First-principles data

A (001)-oriented film of Rb2CaH4 (~15 Å thick, outermost H replaced by F) was studied in DFT-r2SCAN (remark: doubtful), where its calculated energy band gap equals 3.59 eV.